Computed values

Formula, Symmetry, Theory, Bulk modulus B [GPa]
Hg₂ZnS₂Se, #119, DFT (PBEsol), 62
La2CoAlO6, P4/mmm, CHGNet 0.3.0 (machine-learned potential), 144